DFT-PBEsol run on Ba2ZrSnN4 [I-4, No. 82] finished: second-order elastic constant C13 = 71.51 GPa, second-order elastic constant C33 = 69.34 GPa, second-order elastic constant C44 = 34.26 GPa, Poisson's ratio from the Hill-averaged bulk and shear moduli = 0.352, polycrystalline P-wave velocity = 4.428 km s⁻¹, polycrystalline transverse sound velocity = 2.118 km s⁻¹
rev-vdW-DF2 run on Ir2ZnAl [P4/mmm] finished: second-order elastic constant C13 = 165.2 GPa, second-order elastic constant C33 = 329.2 GPa, second-order elastic constant C44 = 128.6 GPa, Poisson's ratio from the Hill-averaged bulk and shear moduli = 0.288, polycrystalline P-wave velocity = 5.057 km s⁻¹, polycrystalline transverse sound velocity = 2.760 km s⁻¹
DFT-r2SCAN run on GdYIr3Ga [R3m] finished: second-order elastic constant C13 = 122.2 GPa, second-order elastic constant C33 = 277.0 GPa, second-order elastic constant C44 = 40.69 GPa, largest local magnetic moment (spin contribution) = 7.107 μ_B, Poisson's ratio from the Hill-averaged bulk and shear moduli = 0.334, polycrystalline P-wave velocity = 4.338 km s⁻¹
DFT-HSE06 run on Li4AgCl5 [R-3m, No. 166] finished: second-order elastic constant C13 = 21.41 GPa, second-order elastic constant C33 = 67.27 GPa, second-order elastic constant C44 = 12.85 GPa, Poisson's ratio from the Hill-averaged bulk and shear moduli = 0.299, polycrystalline P-wave velocity = 4.352 km s⁻¹, polycrystalline transverse sound velocity = 2.329 km s⁻¹
HISS run on MgHgZn2Se4 [P-4m2, No. 115] finished: second-order elastic constant C13 = 50.59 GPa, second-order elastic constant C33 = 80.46 GPa, second-order elastic constant C44 = 32.11 GPa, Poisson's ratio from the Hill-averaged bulk and shear moduli = 0.328, polycrystalline P-wave velocity = 4.046 km s⁻¹, polycrystalline transverse sound velocity = 2.050 km s⁻¹
DFT-r2SCAN run on GdPt5Al2 [I4/mmm] finished: second-order elastic constant C13 = 149.0 GPa, second-order elastic constant C33 = 251.7 GPa, second-order elastic constant C44 = 79.75 GPa, largest local magnetic moment (spin contribution) = 7.040 μ_B, Poisson's ratio from the Hill-averaged bulk and shear moduli = 0.336, polycrystalline P-wave velocity = 4.238 km s⁻¹
rVV10 run on CaMgSbI [R-3m, No. 166] finished: second-order elastic constant C13 = 13.07 GPa, second-order elastic constant C33 = 33.23 GPa, second-order elastic constant C44 = 10.61 GPa, Poisson's ratio from the Hill-averaged bulk and shear moduli = 0.269
DFT-HSE06 run on ZrRu2Zn [P4/mmm, No. 123] finished: second-order elastic constant C13 = 141.7 GPa, second-order elastic constant C33 = 312.5 GPa, second-order elastic constant C44 = 95.31 GPa, Poisson's ratio from the Hill-averaged bulk and shear moduli = 0.308, polycrystalline P-wave velocity = 5.618 km s⁻¹, polycrystalline transverse sound velocity = 2.960 km s⁻¹
DFT-HSE06 run on MnNbPt2 [P4/mmm] finished: second-order elastic constant C13 = 154.9 GPa, second-order elastic constant C33 = 346.0 GPa, second-order elastic constant C44 = 109.4 GPa, largest local magnetic moment (spin contribution) = 3.958 μ_B, Poisson's ratio from the Hill-averaged bulk and shear moduli = 0.292, polycrystalline P-wave velocity = 4.663 km s⁻¹
DFT-PBEsol run on InAl2P2Sb [I-4m2, No. 119] finished: second-order elastic constant C13 = 51.41 GPa, second-order elastic constant C33 = 98.44 GPa, second-order elastic constant C44 = 44.64 GPa, Poisson's ratio from the Hill-averaged bulk and shear moduli = 0.279, Vickers hardness (empirical model) = 5.256 GPa, polycrystalline P-wave velocity = 5.376 km s⁻¹
DFT (LDA) run on Mg2Zn2SeTe3 [P-4m2, No. 115] finished: second-order elastic constant C13 = 40.99 GPa, second-order elastic constant C33 = 67.47 GPa, second-order elastic constant C44 = 20.17 GPa, Poisson's ratio from the Hill-averaged bulk and shear moduli = 0.343, polycrystalline P-wave velocity = 3.881 km s⁻¹, polycrystalline transverse sound velocity = 1.899 km s⁻¹
DFT-PBEsol run on ZnSnS3 [R-3, No. 148] finished: second-order elastic constant C13 = 12.20 GPa, second-order elastic constant C33 = 22.39 GPa, second-order elastic constant C44 = 4.89 GPa, Poisson's ratio from the Hill-averaged bulk and shear moduli = 0.294
DFT-PBEsol run on Hf2MoPt [P4/mmm, No. 123] finished: second-order elastic constant C13 = 126.8 GPa, second-order elastic constant C33 = 304.8 GPa, second-order elastic constant C44 = 67.03 GPa, orientationally averaged unscreened plasma frequency = 4.882 eV, Drude plasma frequency for light polarized in the basal plane = 5.154 eV, free-carrier plasma energy in the c direction = 4.286 eV
DFT-PBEsol run on LiLaSe2 [P-3m1, No. 164] finished: second-order elastic constant C13 = 9.15 GPa, second-order elastic constant C33 = 69.28 GPa, second-order elastic constant C44 = 9.51 GPa, Poisson's ratio from the Hill-averaged bulk and shear moduli = 0.289, polycrystalline P-wave velocity = 3.411 km s⁻¹, polycrystalline transverse sound velocity = 1.857 km s⁻¹
DFT-PBEsol run on ZrTiMo [P3m1] finished: second-order elastic constant C13 = 108.0 GPa, second-order elastic constant C33 = 189.7 GPa, second-order elastic constant C44 = 55.55 GPa, orientationally averaged unscreened plasma frequency = 4.105 eV, Drude plasma frequency for light polarized in the basal plane = 2.950 eV, free-carrier plasma energy in the c direction = 5.757 eV
DFT-PBEsol run on Ti3Pt3Ge2Pb [I-4m2, No. 119] finished: second-order elastic constant C13 = 128.5 GPa, second-order elastic constant C33 = 209.7 GPa, second-order elastic constant C44 = 70.55 GPa, Poisson's ratio from the Hill-averaged bulk and shear moduli = 0.335, polycrystalline P-wave velocity = 4.618 km s⁻¹, polycrystalline transverse sound velocity = 2.298 km s⁻¹